Within GGA-PBEsol, TiNb3C4 in Pm-3m (remark: doubtful) is found to have an energy of mixing from TiC and NbC in the Fm-3m structure of -29.30 meV/atom.